Q: What does DFT (r2SCAN) give for vanadium (V, which isn't a vacancy) on Si's site in beta-Si3N4 (P63/m) (charge +1)?
A: The N Bader charge (mean of 4 atoms, 1.8 Å from defect centre) is -1.88 e, the Si Bader charge (mean of 3 atoms, 3.0 Å from defect centre) is 3.08 e, the Bader partial charge q on one nitrogen atom lying 3.0 Å from the defect center is -2.31 e, the Si Bader charge (mean of 5 atoms, 3.1 Å from defect centre) is 3.08 e, the Bader partial charge q on one nitrogen atom lying 3.2 Å from the defect center is -2.31 e and the Bader partial charge q on one nitrogen atom lying 3.4 Å from the defect center is -2.31 e.